Computed values

ordered AlSb₀.₁₂₅As₀.₈₇₅ (No. 216), Mg at an interstitial site (Mgᵢ), chemically ordered alloy by DD-RSH-CAM (remark: a lower state may be missing; the guest may have taken a host atom's site; this method missed its lab check) -> lowest stable charge 0.00 e
SnZn₂O₄ (No. 91), B substitutional on Sn (B_Sn) by HSE06 (remark: not checked against measurements) -> lowest stable charge -1 e
ordered ZnSe₀.₂₅S₀.₇₅ (No. 215), Nb substitutional on Zn (Nb_Zn), chemically ordered alloy by DD-RSH-CAM (remark: a charge may not be stable) -> lowest stable charge -1 e
zinc blende AlP (No. 216), Pt at an interstitial site (Ptᵢ) by DD-RSH-CAM (remark: a lower state may be missing; this method missed its lab check) -> lowest stable charge 0.00 e
CuAu-ordered Ga₀.₅Al₀.₅As (No. 115), Si at an interstitial site (Siᵢ), chemically ordered alloy by DD-RSH-CAM (remark: a lower state may be missing; a charge may not be stable; this method missed its lab check) -> lowest stable charge -2 e
alpha-TeO₂ (No. 92), Zn at an interstitial site (Znᵢ) by DD-RSH-CAM (remark: a lower state may be missing; this method missed its lab check) -> lowest stable charge -2 e
wurtzite BeO, Fe substitutional on Be (Fe_Be) by HSE06 (remark: a charge may not be stable; this method missed its lab check) -> lowest stable charge -3 e
ordered Mg₀.₁₂₅Zn₀.₈₇₅Se (No. 216), P at an interstitial site (Pᵢ), chemically ordered alloy by r2SCAN with HSE06 band edges (remark: a lower state may be missing; a further charge may be stable) -> lowest stable charge -1 e
ordered AlSb₀.₇₅As₀.₂₅ (No. 215), Nb substitutional on Al (Nb_Al), chemically ordered alloy by DD-RSH-CAM (remark: a charge may not be stable) -> lowest stable charge -1 e
Si₂CN₄ (No. 41), Pt at an interstitial site (Ptᵢ) by HSE06 (remark: a lower state may be missing; a charge may not be stable; a further charge may be stable; the carriers may be the host's own; this method missed its lab check) -> lowest stable charge -4 e
ferroelectric orthorhombic ZrO₂, Co at an interstitial site (Coᵢ) by HSE06 (remark: a lower state may be missing; a charge may not be stable; a further charge may be stable; this method missed its lab check) -> lowest stable charge -3 e
corundum-type Ga₂O₃, Pt at an interstitial site (Ptᵢ) by DD-RSH-CAM (remark: a lower state may be missing; this method missed its lab check) -> lowest stable charge 0.00 e
ordered Sc₀.₁₂₅Al₀.₈₇₅N (No. 8), Pd at an interstitial site (Pdᵢ), chemically ordered alloy by HSE06 (remark: a lower state may be missing; a charge may not be stable; a further charge may be stable; this method missed its lab check) -> lowest stable charge -2 e
α-AlF₃ (No. 167), Ar at an interstitial site (Arᵢ) by HSE06 (remark: a lower state may be missing; a further charge may be stable; this method missed its lab check) -> lowest stable charge 0.00 e
zinc-blende ZnS (F-43m), interstitial As by r2SCAN with HSE06 band edges (remark: a lower state may be missing; a further charge may be stable) -> lowest stable charge -1 e
ordered Ga₀.₇₅Al₀.₂₅P (No. 215), C at an interstitial site (Cᵢ), chemically ordered alloy by HSE06 (remark: a lower state may be missing; this method missed its lab check) -> lowest stable charge -1 e
HfSiO₄ (No. 141), Pd at an interstitial site (Pdᵢ) by r2SCAN with HSE06 band edges (remark: a lower state may be missing; a further charge may be stable; the carriers may be the host's own; a charge may not be stable) -> lowest stable charge -4 e
BN (F-43m), Ir on B's site by HSE06 (remark: a charge may not be stable) -> lowest stable charge -2 e
zinc blende BP, Ag substitutional on B (Ag_B) by DD-RSH-CAM -> lowest stable charge -1 e